Computed values

Task: estimate the r2SCAN+rVV10 result for H2S adsorbed on hydroxylated bixbyite Y2O3(111), with 3.1 bridging OH per nm² (coverage 0.52 per nm², intact) (remark: at best metastable, as a reacted form is lower in r2SCAN+rVV10).
Answer: shortest S_ads–Y_surf bond distance 3.51 Å, shortest hydrogen bond donated by the adsorbate's S-H group, H···O distance 1.69 Å and largest change in sulfur-hydrogen bond length on adsorption 0.070 Å